Simulation summary

HSE03 predicts that a neutral Tl-site vacancy (VTl) in monoclinic WTl2Cl4Br2 (C2/m, no. 12) (supercell of 36 atoms) (remark: doubtful: the run may have ended in a false, metastable or unconverged electronic or spin state) has a mean density of states in a window of roughly ±0.4 eV centred on E_F of 0.439 states/eV per atom.
DFT (LDA) predicts that the (010) orthorhombic ordered K0.6Na0.4I surface (Immm, no. 71) (d_slab = 10.3 Å) has an ionization potential (IP) of 5.9 eV.
rev-vdW-DF2 predicts that Pb at the Sn position (PbSn) (site 2 of 3) in trigonal PtSn3S5Se3 (P3m1, no. 156) (substituted fraction x = 1/9) has a computed HOMO-LUMO gap of 0.000 eV.
DFT (r2SCAN) predicts that the (10-10) rhombohedral Zn4Sc2YMg surface (R-3m, no. 166) (d_slab = 5.4 Å) has a workfunction of 3.4 eV.
DFT (r2SCAN) gives the (100) surface of Sr3As2 (Immm) (6.8 Å film) a workfunction of 3.0 eV.
DFT (r2SCAN) predicts that monoclinic Mo3W2Nb2 (C2/m, no. 12) has a mean density of states in a window of roughly ±0.2 eV centred on E_F of 0.467 states/eV per atom.
r²SCAN+SOC gives the (100) surface of Ba2O (P4/nmm) (7.6 Å film) an E_surf of 0.3 J/m^2.
rVV10 predicts that monoclinic Cu2Sb2Se5 (C2/m, no. 12) (remark: without LO-TO splitting) has a highest phonon wavenumber at q = 0 (without LO–TO splitting) of 205 1/cm.
HSE06+D3(BJ) gives a 2D form of monoclinic W2TaS4Se2 (Cm, no. 8) (2 layers thick) a mean density of states in a window of roughly ±0.2 eV centred on E_F of 0.253 states/eV per atom.
HSE06+D3 predicts that monoclinic ordered W0.5Mo0.5S0.5Te1.25Se0.25 (Cm, no. 8) has a cell volume per atom of 23 Å3/atom.
hybrid DFT (HSE06) gives MnRhCoGa (F-43m) a mean density of states in a window of roughly ±0.2 eV centred on E_F of 0.394 states/eV per atom, an electron spin polarization in an energy window around E_F of -44.59 % and a largest atomic spin magnetic moment of 3.873 μB.
DFT (LDA) predicts that Pt at the Ga position (PtGa) in MAX-phase GaTi2C (substituted fraction x = 1/8) (remark: doubtful: it includes the strain energy of another functional's geometry) has an energy of substitution of 0.3 eV.
DFT (r2SCAN) gives the (110) surface of V3Al (P4/mmm) (4.3 Å film) an E_surf of 2.3 J/m^2.
DFT (r2SCAN) predicts that the (110) monoclinic Zn2CdRb2O4 surface (C2/m, no. 12) (d_slab = 6.5 Å) (remark: doubtful: the reference from which the result counts may be unsound) has an E_surf of 0.6 J/m^2.
HISS gives Br at the O position (BrO) in rutile ruthenia (substituted fraction x = 1/16) a mean density of states in a window of roughly ±0.4 eV centred on E_F of 0.120 states/eV per atom.
HISS gives the (101) tetragonal Ga2AgPt2 surface (P4/mbm, no. 127) (d_slab = 10.5 Å) (remark: doubtful: it includes the strain energy of another functional's geometry) an E_surf of 1.5 J/m^2.
DFT (r2SCAN) gives a (100) thin film of TaGeSb (slab thickness of about 7 Å, indexed in the ordered cell, Ta atoms nearest the surface replaced with Zr) a mean density of states in a window of roughly ±0.2 eV centred on E_F of 0.435 states/eV per atom.
AM05 predicts that Mo3PdSe8 (R-3) (remark: doubtful: it includes the strain energy of another functional's geometry) has an E_form of -0.2 eV per atom.
DFT-PBEsol gives the (10-10) hexagonal Rh2La surface (P6_3/mmc, no. 194) (d_slab = 13.9 Å) a mean density of states in a window of roughly ±0.2 eV centred on E_F of 0.901 states/eV per atom.
r²SCAN+D3(BJ) gives a neutral S-site vacancy (v_S) (site 2 of 3) in orthorhombic VMoS3Se (Pmm2, no. 25) (relative to the pure elements, supercell of 24 atoms) a formation energy E_f of 2.6 eV.
hybrid DFT (HSE06) gives a neutral Cd vacancy in Cd2HgZnSe4 (Amm2) (32-atom cell) a computed HOMO-LUMO gap of 0.000 eV.
DFT (r2SCAN) predicts that a neutral Cr-on-Si antisite (CrSi) in rhombohedral Cr3Nb2Si (R-3m, no. 166) (supercell of 24 atoms) has a mean density of states in a window of roughly ±0.4 eV centred on E_F of 0.715 states/eV per atom.
DFT-PBEsol predicts that a neutral Pt vacancy (site 2 of 5) in VCoPt14 (P4/mmm) (32-atom cell) (remark: doubtful) has a net μ_spin per cell of 7.025 μB.
WC predicts that a neutral Cr vacancy in Ta4Cr3 (P6/mmm) (28-atom cell) has a mean density of states in a window of roughly ±0.4 eV centred on E_F of 1.010 states/eV per atom.